Computed values

Task: estimate the r2SCAN+rVV10 result for a-Al–Zr–Ba–Si–O (27.6 at.% Al, 4.7 at.% Zr, 4.3 at.% Ba, 2.8 at.% Si and 60.6 at.% O) (remark: a learned potential made the glass; this method failed its lab check; its conductivities tend to be low).
Answer: harmonic Allen-Feldman heat conductivity at 300 K 0.969 W/mK and heat diffusivity at 300 K 0.441 mm²/s

Q: What does r2SCAN+rVV10 give for a-Y–Hf–O (23.9 at.% Y, 13.4 at.% Hf and 62.7 at.% O) (remark: a learned potential made the glass)?
A: The mass per unit volume is 6.71 g/cm^3.